Formula & Space group & Case & Method & Substitution energy [eV] \\
\hline
ordered Ge$_{0.625}$Si$_{0.375}$ & R3m & $\mathrm{Sb_{Si}}$ defect (site 1 of 3), 1 in 12 & PET-MAD-S 1.6 (machine-learned potential) & 0.8 \\
LaYAl2O6 & R32 & Cd substituting for Al, 1 in 8 & r²SCAN+rVV10 & 8.6 \\